* CrFe4Pt in F-43m, cubic: HSE06 hybrid DFT (remark: without LO-TO splitting) maximum zone-center phonon frequency (no LO-TO splitting) 409 cm^-1
* LaMg4Y in F-43m, cubic, biaxial ε∥ = -3%, (110) plane: PET-MAD-S 1.6 (machine-learned potential) (remark: without LO-TO splitting) maximum zone-center phonon frequency (no LO-TO splitting) 339 cm^-1